Calculations on the boron atom adsorbed on the (110) surface of tungsten (most favorable site, 1.8 B atoms nm⁻²) with rev-vdW-DF2 yield a vibrational wavenumber of B in the frozen host (lowest of its three modes) of 247 cm^-1, a B vibrational frequency (second highest of three modes, frozen lattice) of 563 cm^-1 and a vibrational wavenumber of B in the frozen host (highest of its three modes) of 612 cm^-1. Calculations on interstitial B beneath the Si-terminated (10$\bar{1}$1) surface of hexagonal MoSi$_{2}$ (1.4 B/nm², most stable site at a depth of 2.15–4.3 Å) with rev-vdW-DF2 yield a vibrational wavenumber of B in the frozen host (lowest of its three modes) of 532 cm^-1, a B vibrational frequency (second highest of three modes, frozen lattice) of 576 cm^-1 and a vibrational wavenumber of B in the frozen host (highest of its three modes) of 690 cm^-1.